r2SCAN gives HfPd$_5$Cu$_2$ (I4/mmm, tetragonal) a σ$_{abs}$/V for a small spherical nanoparticle in water at λ = 400–700 nm of 12 μm²/μm³ and a σ$_{abs}$/V for a small spherical nanoparticle in water at λ = 700–1350 nm of 3.2 μm²/μm³.
r2SCAN predicts that HfCo$_5$B$_2$ (Immm, orthorhombic) has a σ$_{abs}$/V for a small spherical nanoparticle in water at λ = 400–700 nm of 13 μm²/μm³ and a σ$_{abs}$/V for a small spherical nanoparticle in water at λ = 700–1350 nm of 4.5 μm²/μm³.
r2SCAN+rVV10 gives Y$_6$PTe$_5$ (C2/m, monoclinic) a σ$_{abs}$/V for a small spherical nanoparticle in water at λ = 400–700 nm of 17 μm²/μm³ and a σ$_{abs}$/V for a small spherical nanoparticle in water at λ = 700–1350 nm of 12 μm²/μm³.
r2SCAN gives LaCu$_8$Al$_4$ (I4/mmm, tetragonal) a σ$_{abs}$/V for a small spherical nanoparticle in water at λ = 400–700 nm of 18 μm²/μm³ and a σ$_{abs}$/V for a small spherical nanoparticle in water at λ = 700–1350 nm of 3.9 μm²/μm³.
r2SCAN predicts that Y$_8$C$_3$OSe$_4$ (R$\bar{3}$m, rhombohedral) has a σ$_{abs}$/V for a small spherical nanoparticle in water at λ = 400–700 nm of 12 μm²/μm³ and a σ$_{abs}$/V for a small spherical nanoparticle in water at λ = 700–1350 nm of 12 μm²/μm³.
r2SCAN predicts that MgPtZn4 (F-43m) has a σ$_{abs}$/V for a small spherical nanoparticle in water at λ = 400–700 nm of 6.6 μm²/μm³ and a σ$_{abs}$/V for a small spherical nanoparticle in water at λ = 700–1350 nm of 1.4 μm²/μm³.
r2SCAN+rVV10 gives BiSb$_2$ (Cm, monoclinic) a σ$_{abs}$/V for a small spherical nanoparticle in water at λ = 400–700 nm of 6.8 μm²/μm³ and a σ$_{abs}$/V for a small spherical nanoparticle in water at λ = 700–1350 nm of 2.1 μm²/μm³.
r2SCAN predicts that Ba$_6$PdAg$_5$ (Cmmm, orthorhombic) has a σ$_{abs}$/V for a small spherical nanoparticle in water at λ = 400–700 nm of 18 μm²/μm³ and a σ$_{abs}$/V for a small spherical nanoparticle in water at λ = 700–1350 nm of 16 μm²/μm³.
r2SCAN predicts that Mg$_3$Zn$_{11}$ (Immm, orthorhombic) has a σ$_{abs}$/V for a small spherical nanoparticle in water at λ = 400–700 nm of 6.8 μm²/μm³ and a σ$_{abs}$/V for a small spherical nanoparticle in water at λ = 700–1350 nm of 2.1 μm²/μm³.
r2SCAN predicts that Hf4CO (P21/c) has a σ$_{abs}$/V for a small spherical nanoparticle in water at λ = 400–700 nm of 17 μm²/μm³ and a σ$_{abs}$/V for a small spherical nanoparticle in water at λ = 700–1350 nm of 6.5 μm²/μm³.
r2SCAN gives Tb$_3$Cu$_4$Si$_4$ (Immm, orthorhombic) a σ$_{abs}$/V for a small spherical nanoparticle in water at λ = 400–700 nm of 12 μm²/μm³ and a σ$_{abs}$/V for a small spherical nanoparticle in water at λ = 700–1350 nm of 4.8 μm²/μm³.
r2SCAN predicts that Ca$_2$Ir$_4$ZnP$_3$ (P$\bar{4}$m2, tetragonal) has a σ$_{abs}$/V for a small spherical nanoparticle in water at λ = 400–700 nm of 16 μm²/μm³ and a σ$_{abs}$/V for a small spherical nanoparticle in water at λ = 700–1350 nm of 4.5 μm²/μm³.
r2SCAN predicts that SrRu$_4$P$_3$ (P4/mmm, tetragonal) has a σ$_{abs}$/V for a small spherical nanoparticle in water at λ = 400–700 nm of 19 μm²/μm³ and a σ$_{abs}$/V for a small spherical nanoparticle in water at λ = 700–1350 nm of 7.4 μm²/μm³.
r2SCAN predicts that LaAu$_2$Ga$_2$ (I4/mmm, tetragonal) has a σ$_{abs}$/V for a small spherical nanoparticle in water at λ = 400–700 nm of 21 μm²/μm³ and a σ$_{abs}$/V for a small spherical nanoparticle in water at λ = 700–1350 nm of 4.9 μm²/μm³.
r2SCAN predicts that Cu$_2$GeTe$_2$S (Imm2, orthorhombic) has a σ$_{abs}$/V for a small spherical nanoparticle in water at λ = 400–700 nm of 12 μm²/μm³ and a σ$_{abs}$/V for a small spherical nanoparticle in water at λ = 700–1350 nm of 8.6 μm²/μm³.
r2SCAN gives Zr$_3$Al (P6$_3$/mmc, hexagonal) a σ$_{abs}$/V for a small spherical nanoparticle in water at λ = 400–700 nm of 12 μm²/μm³ and a σ$_{abs}$/V for a small spherical nanoparticle in water at λ = 700–1350 nm of 4.4 μm²/μm³.
r2SCAN gives Mg$_2$TiPd$_3$ (P4/mmm, tetragonal) a σ$_{abs}$/V for a small spherical nanoparticle in water at λ = 400–700 nm of 22 μm²/μm³ and a σ$_{abs}$/V for a small spherical nanoparticle in water at λ = 700–1350 nm of 6.1 μm²/μm³.
r2SCAN gives Pt$_2$PdGe (Fmmm, orthorhombic) a σ$_{abs}$/V for a small spherical nanoparticle in water at λ = 400–700 nm of 11 μm²/μm³ and a σ$_{abs}$/V for a small spherical nanoparticle in water at λ = 700–1350 nm of 2.8 μm²/μm³.
r2SCAN predicts that SrRh$_4$Ge$_6$ (I$\bar{4}$2m, tetragonal) has a σ$_{abs}$/V for a small spherical nanoparticle in water at λ = 400–700 nm of 9.7 μm²/μm³ and a σ$_{abs}$/V for a small spherical nanoparticle in water at λ = 700–1350 nm of 3.8 μm²/μm³.
r2SCAN predicts that MgHfCu$_2$ (P4/mmm, tetragonal) has a σ$_{abs}$/V for a small spherical nanoparticle in water at λ = 400–700 nm of 24 μm²/μm³ and a σ$_{abs}$/V for a small spherical nanoparticle in water at λ = 700–1350 nm of 5.5 μm²/μm³.
r2SCAN gives Pd5Se (Cmmm) a σ$_{abs}$/V for a small spherical nanoparticle in water at λ = 400–700 nm of 18 μm²/μm³ and a σ$_{abs}$/V for a small spherical nanoparticle in water at λ = 700–1350 nm of 3.7 μm²/μm³.
r2SCAN predicts that FeCoIr (I4mm) has a σ$_{abs}$/V for a small spherical nanoparticle in water at λ = 400–700 nm of 12 μm²/μm³ and a σ$_{abs}$/V for a small spherical nanoparticle in water at λ = 700–1350 nm of 4.5 μm²/μm³.
r2SCAN gives La$_2$IrSn$_2$ (C2/m, monoclinic) a σ$_{abs}$/V for a small spherical nanoparticle in water at λ = 400–700 nm of 15 μm²/μm³ and a σ$_{abs}$/V for a small spherical nanoparticle in water at λ = 700–1350 nm of 5.7 μm²/μm³.
r2SCAN gives ScMgCo$_4$B$_4$ (P4/mmm, tetragonal) a σ$_{abs}$/V for a small spherical nanoparticle in water at λ = 400–700 nm of 15 μm²/μm³ and a σ$_{abs}$/V for a small spherical nanoparticle in water at λ = 700–1350 nm of 5.2 μm²/μm³.